Computed values

Q: What does RPBE give for cubic KTaO$_3$ (potassium tantalate) in Pm$\bar{3}$m, #221 (cubic perovskite, ideal tensile test along [111], cell free to relax under zero stress in the other components) (remark: past the first instability in r2SCAN)?
A: The σ$_{true}$ at 45% tensile strain is 63.6 GPa, the σ$_{true}$ at 47.5% tensile strain is 63.8 GPa, the σ$_{true}$ at 50% tensile strain is 63.7 GPa, the σ$_{true}$ at 52.5% tensile strain is 63.2 GPa and the σ$_{true}$ at 55% tensile strain is 62.5 GPa.

Q: What does DFT-PBEsol give for the band of the rock of CH3 bonded to Si (the highest in wavenumber of 3 such; 3 modes per cell) at the reacting site before the step O-SiMe3* + AlMe3 → O-AlMe2* + SiMe4 (earlier: SiMe3(NMe2) binds at O-H and loses NMe2 as HNMe2) on Q³ α-cristobalite SiO$_2$(101) surface (4.9 SiOH nm⁻²) (slab model with a cell area of 1.6 nm²) (remark: not checked against measurements; rough, from few k-points)?
A: The integrated IR absorption intensity per cell, summed over both in-plane polarisations is 370 km/mol.

Task: estimate the r²SCAN+rVV10 on rescaled rev-vdW-DF2 geometries result for inward diffusion of O at the C49-TiSi$_2$(021) surface terminated by Si (axes a < c < b, the most weakly bound atom of an adsorbed layer of 9.8 O atoms/nm² (8 per cell), with the others left on the surface, from its most stable site up to 2.37 Å deep to that 2.37 to 4.73 Å deep) (remark: not checked against measurements; the real surface would probably be partly covered by its own adatoms; the layer reconstructs the surface, and other reconstructions may be lower; a whole plane shifted sideways, so it may depend on the slab's size; metastable, as a structure with another adatom moved lies over 1 eV lower).
Answer: overall ΔE‡ (no ZPE correction) 1.83 eV

Task: estimate the DFT-r2SCAN result for wurtzite AlN with 8.33% Y on the cation sublattice, the Y atoms filling neighboring basal planes in turn (unstressed, Al$_{44}$Y$_4$N$_{48}$ simulation cell, collective (uniform) polarization switching through a layered hexagonal intermediate structure) (remark: the same calculation in r2SCAN+rVV10 missed its lab check; real films switch at far lower fields).
Answer: ideal coercive field from the steepest point of the switching energy profile, forward 30.1 MV/cm and theoretical intrinsic coercivity from the steepest slope of the polarization-reversal path, backward 30.1 MV/cm

Q: What does CCSD(T)//ωB97X-D3(BJ) give for the gas-phase dissociation MnCp(NH2) → Mn(NH2) + Cp (remark: not checked against measurements; a ground state's spin is unsure)?
A: The bond dissociation energy (BDE) at 0 K is 3.53 eV.

Task: estimate the RPBE//rev-vdW-DF2 result for the surface reaction Ir(hfac)(CO)$_2$* -> Ir(hfac)(CO)* + CO* over the (211) facet of Ir precovered with 4.4 Al per nm² (1.82 nm² cell, hfac: hexafluoroacetylacetonate).
Answer: saddle-point energy with respect to the gaseous reactant -2.81 eV

Q: What does one-shot HSE06 on r²SCAN+rVV10 orbitals and geometries give for a free-standing (101) film of 7 cation layers cut from polar orthorhombic (Pca21) ZrO2 (polar axis c, bare) (remark: not checked against measurements; it may have no barrier to the lower form; only metastable; the k-mesh can miss a band edge)?
A: The χ (bulk CBM, P⁺ surface) is 0.71 eV.

Q: What does r²SCAN+rVV10 give for an isolated Zn adatom on single-layer WS$_2$?
A: The shortest distance to an S atom at the transition state of the lowest-barrier hop is 3.38 angstrom, the Δz from the clean surface's topmost atom, at the saddle point of the hop with the lowest activation energy is 2.97 angstrom, the net Bader charge at the saddle point of the lowest-energy hopping path is 0.06 e and the adatom spin moment magnitude (Hirshfeld) at the lowest-barrier hopping saddle point is 0.00 μ_B.

Task: estimate the CCSD(T)//ωB97X-D3(BJ) result for the homogeneous gas reaction in which Sn(C$_2$H$_5$)Cl$_3$ and Zn(C$_2$H$_5$)$_2$ swap ligands to yield Sn(C$_2$H$_5$)$_2$Cl$_2$ and Zn(C$_2$H$_5$)Cl (remark: not checked against measurements).
Answer: Δ$_r$H(298 K) -80.9 kJ/mol

Task: estimate the binary-encounter-Bethe (BEB) theory on Hartree-Fock orbitals with an ωB97M-V threshold result for gaseous Nb(O)Et3 (name: triethyloxoniobium) (remark: not checked against measurements).
Answer: Maxwellian electron-impact ionization rate coefficient at T$_e$ = 2 eV 6.1e-16 m³/s, Maxwellian electron-impact ionization rate coefficient at T$_e$ = 3 eV 4.6e-15 m³/s, Maxwellian electron-impact ionization rate coefficient at T$_e$ = 5 eV 2.9e-14 m³/s and Maxwellian electron-impact ionization rate coefficient at T$_e$ = 10 eV 1.5e-13 m³/s

Task: estimate the RPBE ΔSCF on r²SCAN+rVV10 geometries result for a Si atom (bonded to 2 H and 2 N) of intact adsorbed SiH2(NHtBu)2 on clean Ru(0001) (surface concentration Γ = 0.63 nm⁻²) (remark: not checked against measurements; at best metastable, as a reacted form is lower).
Answer: core-level Si 2p3/2 binding-energy shift (relative to Si bonded to 2 H and 2 N in gaseous SiH2(NHtBu)2, after adding the adsorbate-free surface's work function) -0.37 eV

Q: What does rev-vdW-DF2 give for an ordered monolayer of the carboxylic acid C12H24O3 (R-COOH → RCOO* + ½ H2, R = 11-hydroxyundecyl) on clean Pt(111) (surface density 3.75 molecules per nm², 1 in each cell) (remark: this kind of calculation missed its lab check)?
A: The coating thickness t (highest atom of the surface before coating to highest atom of the monolayer, H ignored) is 12.6 angstrom.